## RuTa4 (11-20) (R-3m, no. 166)
DFT (r2SCAN) results
remark: on (11−20), with the saddle 0.53 eV below the gas
barrier to splitting gaseous H2O in r2SCAN: 0.00 eV

## As3CuGe2 (010) (Cc, no. 9)
DFT (r2SCAN) results
remark: on (010), O next to Ge, H to As
barrier to splitting gaseous H2O in r2SCAN: 0.05 eV
barrier to splitting adsorbed H2O in r2SCAN: 0.71 eV
transition-state energy for splitting H2O in r2SCAN: 0.052 eV
energy of H2O's fragments side by side in r2SCAN: -0.93 eV